Simulation summary

## tetragonal Co4Sc5Sn (space group P4/mmm, no. 123)
PBEsol results
Voigt–Reuss–Hill shear modulus: 52.17 GPa
Young's modulus (Voigt–Reuss–Hill average): 135.3 GPa
C11: 206.4 GPa
C12: 51.64 GPa
C13: 73.67 GPa
C33: 187.3 GPa

## trigonal NbO9Pb4Ta (space group P3c1, no. 158)
WC results
remark: doubtful: it includes the strain energy of another functional's geometry
formation energy per atom: -2.02 eV/atom

## ZrPt7 (space group Fm-3m), +1.5% uniaxial strain along [111]
r2SCAN results
calculated electronic band gap: 0.00 eV

## orthorhombic CoIr5Ta2 (space group Amm2, no. 38)
r2SCAN results
N(E) within ~0.2 eV of EF: 0.429 states/eV per atom

## CoPtSi4 (space group P4/mmm)
PBEsol results
remark: without LO-TO splitting
highest phonon wavenumber at q = 0 (without LO–TO splitting): 419 cm⁻¹

## orthorhombic Al2Pt5Zn (space group Cmmm, no. 65)
AM05 results
N(E) within ~0.2 eV of EF: 0.165 states/eV per atom

## W2IrPtNi2 (space group P4mm)
PBEsol results
remark: doubtful
N(E) within ~0.2 eV of EF: 0.944 states/eV per atom

## Rb2MoOCl5 (space group I4mm)
PET-OMat-S (machine-learned potential) results
mean atomic volume: 29.7 Å3/atom

## monoclinic AsInLaSe4Tl (space group P2/m, no. 10)
PET-MAD-S 1.6 (machine-learned potential) results
formation energy per atom: -0.86 eV/atom

## monoclinic C22H14N2 (space group P21/c, no. 14), 6 GPa
PET-MAD-S 1.6+D3(BJ) (machine-learned potential) results
remark: without LO-TO splitting
highest phonon wavenumber at q = 0 (without LO–TO splitting): 3561 cm⁻¹

## Na4Tl4As3P (space group P1)
sX-LDA results
calculated electronic band gap: 0.00 eV

## orthorhombic PbS4SnZn2 (space group Pmmm, no. 47)
r2SCAN results
formation energy per atom: -0.42 eV/atom

## Ba2Cu6In (space group P-3m1)
HSE06 results
N(E) within ~0.2 eV of EF: 0.391 states/eV per atom
C11: 46.32 GPa
C12: 46.99 GPa
C13: 39.57 GPa
C33: 64.39 GPa
C44: 25.26 GPa

## HgZn5S5Se (space group P3m1)
LDA results
C13: 50.80 GPa
C33: 152.7 GPa
C44: 25.45 GPa
Poisson's ratio (Hill): 0.329
polycrystalline longitudinal sound velocity: 4.742 km s⁻¹
transverse acoustic velocity vT in polycrystalline form: 2.394 km s⁻¹

## thortveitite-type indium germanate
r2SCAN results
mean In-site bond distance (CN = 5): 2.170 Å

## tetragonal CaRb2SnTe4 (space group I-42m, no. 121)
PBEsol results
frequency of the lowest Γ-point optical mode (negative values denote imaginary frequencies): 44.73 cm⁻¹